Computed values

gaseous triphenylbismuth (BiPh3), Bi atom (bonded to 3 C), isolated molecule
functional: RPBE ΔSCF on r²SCAN+rVV10 geometries
remark: its lab check passed, but lacked some of these elements; its calibration, in a metal, may not carry over
Bi 4f7/2 XPS binding energy on the vacuum scale with single-line experimental calibration: 163.06 eV